Q: What does HSE06 hybrid DFT give for Hg3Ga3SbAs2Te3 (#8) (remark: doubtful: it includes the strain energy of another functional's geometry)?
A: The energy of mixing from HgGaSbTe and HgGaAsTe in the R3m structure is -0.983 meV/atom.